Within HSE, C on O's site next to Y on Zr's site in monoclinic ZrO2 in P21/c (charge +2, spin 1/2, on the O site with 3 Zr at a mean 2.09 Å, about C1 symmetry, nucleus: O with 1 C at 1.37 Å, 1 Zr at 2.15 Å and 1 Y at 2.30 Å, 1.37 Å from the atom with the most spin) is found to have a principal ¹⁷O hyperfine value (smallest in size) of 6.89 MHz, a principal ¹⁷O hyperfine value (middle in size) of 8.54 MHz, a principal ¹⁷O hyperfine value (largest in size) of -55.4 MHz and a core-polarization part of the isotropic ¹⁷O hyperfine coupling of 16.4 MHz. The Ge-Si pair (Ge_La–Si_La) in hexagonal lanthanum(III) oxide (charge -1, spin 1/2, about C1 symmetry, nucleus: O with 1 Ge at 1.95 Å and 3 La at 2.40 to 2.43 Å, 1.95 Å from the atom with the most spin) was studied in HSE (remark: this charge is never the stable one), where its principal ¹⁷O hyperfine value (smallest in size) equals 3.66 MHz, its principal ¹⁷O hyperfine value (middle in size) equals 4.27 MHz, its principal ¹⁷O hyperfine value (largest in size) equals -19.5 MHz and its core-polarization part of the isotropic ¹⁷O hyperfine coupling equals 5.79 MHz. Al on Zr's site next to F on O's site in HfZrO4 in Pc (polar orthorhombic phase, Hf and Zr in alternate (001) planes, charge +1, spin 1/2, on the O site with 2 Hf and 1 Zr at a mean 2.11 Å, about C1 symmetry, nucleus: O with 1 Al at 1.97 Å, 1 Zr at 2.08 Å, 1 Hf at 2.23 Å and 1 O at 2.27 Å, 2.27 Å from the atom with the most spin) was studied in HSE (remark: a lower, rearranged state exists), where its principal ¹⁷O hyperfine value (smallest in size) equals -11.3 MHz, its principal ¹⁷O hyperfine value (middle in size) equals -12.1 MHz, its principal ¹⁷O hyperfine value (largest in size) equals -137 MHz and its core-polarization part of the isotropic ¹⁷O hyperfine coupling equals 35.6 MHz. The Ti-Y pair (Ti_Hf–Y_Hf) in hafnium(IV) silicate in I4_1/amd (charge 0, spin 1/2, about C1 symmetry, nucleus: O with 1 Si at 1.62 Å and 2 Hf at 2.20 to 2.26 Å, 4.53 Å from the atom with the most spin) was studied in HSE, where its principal ¹⁷O hyperfine value (smallest in size) equals 2.39 MHz, its principal ¹⁷O hyperfine value (middle in size) equals 2.48 MHz, its principal ¹⁷O hyperfine value (largest in size) equals -11.2 MHz and its core-polarization part of the isotropic ¹⁷O hyperfine coupling equals 3.62 MHz. Ni on Al's site in alpha-Al2O3 in R-3c (charge 0, spin 1/2, about C1 symmetry, nucleus: O with 3 Al at 1.83 to 1.93 Å and 1 Ni at 1.96 Å, 1.96 Å from the atom with the most spin) was studied in HSE, where its principal ¹⁷O hyperfine value (smallest in size) equals -34.4 MHz, its principal ¹⁷O hyperfine value (middle in size) equals -34.6 MHz, its principal ¹⁷O hyperfine value (largest in size) equals -68.5 MHz and its core-polarization part of the isotropic ¹⁷O hyperfine coupling equals 8.08 MHz. Within HSE, Sn on Hf's site next to W on Hf's site in monoclinic HfO2 in P21/c (charge 0, spin 1, about C1 symmetry, nucleus: O with 1 W at 2.13 Å and 3 Hf at 2.14 to 2.26 Å, 2.13 Å from the atom with the most spin) is found to have a principal ¹⁷O hyperfine value (smallest in size) of 0.28 MHz, a principal ¹⁷O hyperfine value (middle in size) of 4.58 MHz, a principal ¹⁷O hyperfine value (largest in size) of -5.47 MHz and a core-polarization part of the isotropic ¹⁷O hyperfine coupling of 1.42 MHz. A Cu-on-Y substitution in C-type yttrium(III) oxide (charge +2, spin 1, on the Y site with 6 O at a mean 2.28 Å, about C1 symmetry, nucleus: O with 1 Cu at 1.89 Å and 3 Y at 2.35 to 2.77 Å, 3.0 Å from the atom with the most spin) was studied in HSE (remark: a lower, rearranged state exists), where its principal ¹⁷O hyperfine value (smallest in size) equals 0.62 MHz, its principal ¹⁷O hyperfine value (middle in size) equals 0.93 MHz, its principal ¹⁷O hyperfine value (largest in size) equals -9.05 MHz and its core-polarization part of the isotropic ¹⁷O hyperfine coupling equals 2.83 MHz. Within HSE, the B-Hf pair (B_Si–Hf_Si) in alpha-quartz silicon(IV) oxide in P3_221 (charge 0, spin 1/2, about C1 symmetry, nucleus: O with 1 B at 1.49 Å and 1 Si at 1.65 Å, 2.09 Å from the atom with the most spin) is found to have a principal ¹⁷O hyperfine value (smallest in size) of 32.0 MHz, a principal ¹⁷O hyperfine value (middle in size) of 32.4 MHz, a principal ¹⁷O hyperfine value (largest in size) of -174 MHz and a core-polarization part of the isotropic ¹⁷O hyperfine coupling of 57.9 MHz. Within HSE, N on O's site next to Na on Mg's site in MgO in Fm-3m (charge +3, spin 1/2, about C1 symmetry, nucleus: O with 6 Mg at 1.89 to 2.22 Å, 2.98 Å from the atom with the most spin) is found to have a principal ¹⁷O hyperfine value (smallest in size) of 0.55 MHz, a principal ¹⁷O hyperfine value (middle in size) of 0.63 MHz, a principal ¹⁷O hyperfine value (largest in size) of -3.46 MHz and a core-polarization part of the isotropic ¹⁷O hyperfine coupling of 0.88 MHz. Within HSE, an Y-on-Ti substitution in rutile titanium(IV) oxide (charge 0, spin 1/2, about C1 symmetry, nucleus: O with 3 Ti at 1.94 to 2.00 Å, 2.76 Å from the atom with the most spin) is found to have a principal ¹⁷O hyperfine value (smallest in size) of -1.20 MHz, a principal ¹⁷O hyperfine value (middle in size) of -1.42 MHz, a principal ¹⁷O hyperfine value (largest in size) of -12.7 MHz and a core-polarization part of the isotropic ¹⁷O hyperfine coupling of 3.00 MHz. Within HSE, Re on Zn's site in wurtzite ZnO in P63mc (charge +2, spin 3/2, about Cs symmetry, nucleus: O with 3 Zn at 2.03 to 2.07 Å and 1 Re at 2.04 Å, 2.04 Å from the atom with the most spin) is found to have a principal ¹⁷O hyperfine value (smallest in size) of -4.89 MHz, a principal ¹⁷O hyperfine value (middle in size) of 5.03 MHz, a principal ¹⁷O hyperfine value (largest in size) of -5.45 MHz and a core-polarization part of the isotropic ¹⁷O hyperfine coupling of 3.62 MHz. Al on Sn's site next to N on O's site in rutile SnO2 in P42/mnm (charge -1, spin 1/2, about C2v symmetry, nucleus: O with 3 Sn at 2.06 to 2.08 Å, 2.99 Å from the atom with the most spin, mean of 4 alike) was studied in HSE, where its principal ¹⁷O hyperfine value (smallest in size) equals -0.17 MHz, its principal ¹⁷O hyperfine value (middle in size) equals -0.43 MHz, its principal ¹⁷O hyperfine value (largest in size) equals -6.14 MHz and its core-polarization part of the isotropic ¹⁷O hyperfine coupling equals 1.21 MHz. An Y-on-Ge substitution in α-quartz germanium oxide in P3_121 (charge +2, spin 3/2, about C1 symmetry, nucleus: O with 2 Ge at 1.75 Å, 5.13 Å from the atom with the most spin) was studied in HSE (remark: a lower, rearranged state exists; a state with opposed spins is lower; the ground state is unsure), where its principal ¹⁷O hyperfine value (smallest in size) equals 0.86 MHz, its principal ¹⁷O hyperfine value (middle in size) equals 0.91 MHz, its principal ¹⁷O hyperfine value (largest in size) equals -6.52 MHz and its core-polarization part of the isotropic ¹⁷O hyperfine coupling equals 2.00 MHz. Within HSE, a Zr vacancy defect in zircon (ZrSiO4) (charge -1, spin 1/2, about C1 symmetry, nucleus: O with 1 Si at 1.63 Å and 2 Zr at 2.13 to 2.34 Å, 2.76 Å from the atom with the most spin) (remark: this charge is never the stable one; the state is in doubt) is found to have a principal ¹⁷O hyperfine value (smallest in size) of -0.68 MHz, a principal ¹⁷O hyperfine value (middle in size) of -0.82 MHz, a principal ¹⁷O hyperfine value (largest in size) of -17.4 MHz and a core-polarization part of the isotropic ¹⁷O hyperfine coupling of 4.34 MHz. The Be-Hf pair (Be_Ga–Hf_Ga) in beta-gallia in C2/m (charge +1, spin 1/2, on the Ga site with 4 O at a mean 1.84 Å and the Ga site with 6 O at a mean 2.00 Å, about C1 symmetry, nucleus: O with 1 Be at 1.60 Å and 2 Ga at 1.83 to 1.94 Å, 2.66 Å from the atom with the most spin) was studied in HSE, where its principal ¹⁷O hyperfine value (smallest in size) equals 1.03 MHz, its principal ¹⁷O hyperfine value (middle in size) equals 1.22 MHz, its principal ¹⁷O hyperfine value (largest in size) equals -12.0 MHz and its core-polarization part of the isotropic ¹⁷O hyperfine coupling equals 3.43 MHz. Within HSE, vanadium (V, which isn't a vacancy) on Ti's site in tetragonal SrTiO3 in I4/mcm (charge -1, spin 1, about C1 symmetry, nucleus: O with 1 Ti at 1.88 Å, 1 V at 1.99 Å and 3 Sr at 2.66 to 2.76 Å, 1.99 Å from the atom with the most spin, mean of 2 alike) (remark: some of the distortion may be the host's own) is found to have a principal ¹⁷O hyperfine value (smallest in size) of 1.51 MHz, a principal ¹⁷O hyperfine value (middle in size) of 3.76 MHz, a principal ¹⁷O hyperfine value (largest in size) of 5.29 MHz and a core-polarization part of the isotropic ¹⁷O hyperfine coupling of -0.69 MHz.